Calculated properties

[DFT-r2SCAN] trigonal Hf3NbAl2C2(11-20) surface (space group P3m1), 6.4 Å thick: nearest-neighbor distance averaged over all atoms = 2.273 Å, film thickness t from the outermost nuclear positions = 4.875 Å, shortest nearest-neighbor distance = 2.035 Å
[DFT-PBEsol] CoNiCuAl (space group F-43m), (110) surface, 7.9 Å film: nearest-neighbor distance averaged over all atoms = 2.416 Å, film thickness t from the outermost nuclear positions = 6.249 Å, shortest nearest-neighbor distance = 2.405 Å
[DFT-r2SCAN] Tl4SSe (space group C2/m), (010) surface, 8.7 Å film: nearest-neighbor distance averaged over all atoms = 2.873 Å, film thickness t from the outermost nuclear positions = 6.439 Å, shortest nearest-neighbor distance = 2.767 Å
[DFT-r2SCAN] tetragonal YRhBi2(100) surface (space group P4/nmm), 11.3 Å thick: nearest-neighbor distance averaged over all atoms = 2.886 Å, film thickness t from the outermost nuclear positions = 9.916 Å, shortest nearest-neighbor distance = 2.637 Å
[DFT-HSE06] orthorhombic GaAlAsSb(010) surface (space group Pmc21), 14.4 Å thick: nearest-neighbor distance averaged over all atoms = 2.517 Å, film thickness t from the outermost nuclear positions = 12.60 Å, shortest nearest-neighbor distance = 2.480 Å
[DFT-r2SCAN] tetragonal Zr4TiZn(110) surface (space group P4/mmm), 4.4 Å thick: nearest-neighbor distance averaged over all atoms = 2.785 Å, film thickness t from the outermost nuclear positions = 2.093 Å, shortest nearest-neighbor distance = 2.784 Å
[DFT-r2SCAN] monoclinic Ba4Ag2O(100) surface (space group P21/m), 14.6 Å thick: nearest-neighbor distance averaged over all atoms = 2.730 Å, film thickness t from the outermost nuclear positions = 14.36 Å, shortest nearest-neighbor distance = 2.405 Å
[DFT-HSE06] Sr6S5Se (space group C2/m), (010) surface, 12.7 Å film: nearest-neighbor distance averaged over all atoms = 2.931 Å, film thickness t from the outermost nuclear positions = 10.64 Å, shortest nearest-neighbor distance = 2.885 Å
[DFT-r2SCAN] tetragonal HfTaN(100) surface (space group P4/nmm), 8.2 Å thick: nearest-neighbor distance averaged over all atoms = 2.144 Å, film thickness t from the outermost nuclear positions = 6.815 Å, shortest nearest-neighbor distance = 2.021 Å
[DFT-PBEsol] La2AgCu, slab cut parallel to the (110) plane, ~8 Å thick, outermost Ag replaced by Au: nearest-neighbor distance averaged over all atoms = 3.052 Å, thickness between the outermost atoms = 5.274 Å, nearest-neighbor distance between a substituted site and the rest of the film = 3.031 Å
[DFT-r2SCAN] tetragonal Ta4WCr(110) surface (space group P4/mmm), 9.0 Å thick: nearest-neighbor distance averaged over all atoms = 2.630 Å, film thickness t from the outermost nuclear positions = 6.702 Å, shortest nearest-neighbor distance = 2.545 Å
[DFT-r2SCAN] monoclinic Ca2Pd2Ga(100) surface (space group C2/c), 4.8 Å thick: nearest-neighbor distance averaged over all atoms = 2.623 Å, film thickness t from the outermost nuclear positions = 2.981 Å, shortest nearest-neighbor distance = 2.494 Å